Ga2O6SrTi [P4/mmm] / PBEsol / computed direct band gap: 0.841 eV